Relaxed structures from a DFT study of the reaction SiH3* + H* → SiH4(g) (recombinative desorption) at two neighbouring top atoms (In-SiH3 and In-H) on otherwise H-covered InN(0001)

They can include metastable forms and reference structures, such as a clean host or a free molecule. Learned potentials proposed many of the starting structures, and made any amorphous part.

A slab (B3F9H20In48N48Si), relaxed in r2SCAN+rVV10 with the first 45 atoms held:
129
Lattice="12.2549 0 0 -6.1275 10.6131 0 0 0 27.5" pbc="T T F"
F 3.507 1.156 6
F 9.5 2.459 6
F -0.753 3.46 6
F -2.62 4.693 6
F 3.373 5.997 6
F 5.375 6.998 6
F 3.507 8.231 6
F -2.754 9.535 6
F -0.753 10.536 6
B 4.085 0 6.457
B -2.042 3.538 6.457
B 4.085 7.075 6.457
H 10.213 0 6.987
H 1.021 1.769 6.987
H 7.149 1.769 6.987
H 4.085 3.538 6.987
H 1.021 5.307 6.987
H 7.149 5.307 6.987
H -2.043 7.075 6.987
H -5.106 8.844 6.987
H 1.021 8.844 6.987
N 4.085 0 7.997
N 10.213 0 7.997
N 1.021 1.769 7.997
N 7.149 1.769 7.997
N -2.042 3.538 7.997
N 4.085 3.538 7.997
N 1.021 5.307 7.997
N 7.149 5.307 7.997
N -2.043 7.075 7.997
N 4.085 7.075 7.997
N -5.106 8.844 7.997
N 1.021 8.844 7.997
In 2.042 0 8.685
In 8.17 0 8.685
In -1.021 1.769 8.685
In 5.106 1.769 8.685
In 2.042 3.538 8.685
In 8.17 3.538 8.685
In -1.021 5.307 8.685
In 5.106 5.307 8.685
In -4.085 7.075 8.685
In 2.042 7.075 8.685
In -1.021 8.844 8.685
In 5.106 8.844 8.685
N 2.038 -0.001 10.845
N -1.02 1.766 10.847
N 5.108 1.772 10.846
N 2.042 3.538 10.826
N 8.167 3.54 10.846
N -1.02 5.311 10.847
N 5.108 5.305 10.846
N -4.085 7.075 10.827
N 2.04 7.076 10.847
N -1.019 8.84 10.845
N 5.108 8.846 10.847
N 2.043 10.612 10.825
In 10.21 -0.001 11.547
In 1.023 1.771 11.547
In 7.152 1.767 11.544
In 4.083 3.539 11.545
In 1.022 5.305 11.546
In -2.045 7.076 11.55
In -5.105 8.842 11.55
In 1.021 8.847 11.549
In -2.042 3.539 11.556
In 7.149 5.31 11.551
In 4.086 7.075 11.559
In -2.043 10.611 11.551
N 1.028 1.778 13.694
N 7.16 1.759 13.688
N -2.041 3.539 13.74
N 4.073 3.537 13.69
N 1.027 5.298 13.692
N 7.15 5.318 13.699
N -2.055 7.078 13.697
N 4.087 7.073 13.746
N -5.099 8.835 13.697
N 1.024 8.856 13.695
N -2.044 10.61 13.731
N 4.074 10.611 13.693
In 2.013 0.001 14.397
In -1.004 1.74 14.391
In 5.125 1.792 14.38
In 8.137 3.538 14.392
In -1.003 5.338 14.393
In 5.119 5.271 14.403
In 2.008 7.077 14.392
In -1.008 8.819 14.402
In 5.125 8.873 14.396
In 8.171 0 14.453
In 2.043 3.539 14.451
In -4.085 7.076 14.458
N 5.134 1.8 16.537
N 2.007 0.004 16.567
N 8.173 0 16.575
N -1.003 1.736 16.561
N 2.042 3.544 16.572
N 8.134 3.541 16.563
N -1.002 5.343 16.563
N 5.116 5.266 16.582
N 2.002 7.081 16.561
N 8.167 7.075 16.581
N -1.007 8.817 16.573
N 5.127 8.877 16.567
In 4.087 0.013 16.915
In -2.04 3.54 16.89
In 4.081 7.078 16.893
In 10.191 0.002 17.406
In 7.158 1.75 17.39
In 1.033 1.794 17.398
In 4.062 3.527 17.422
In 1.033 5.291 17.4
In 7.161 5.325 17.408
In -2.066 7.078 17.409
In -5.092 8.829 17.409
In 1.031 8.867 17.407
H 10.237 0.008 19.135
H 1 1.77 19.13
H 7.113 1.792 19.121
H 1.021 5.335 19.131
H 7.124 5.287 19.139
H -2.022 7.06 19.139
H 1.022 8.828 19.137
H -5.11 8.871 19.139
Si 4.071 2.959 19.945
H 4.044 1.462 19.98
H 5.295 3.409 20.651
H 2.868 3.455 20.658
